DFT results

Task: estimate the PBEsol result for Sc3As2Se (Immm).
Answer: calculated band gap 0.00 eV

Q: What does r2SCAN+rVV10 give for rhombohedral silver bromide (Ag₃Br₄) (#166)?
A: The calculated band gap is 0.00 eV.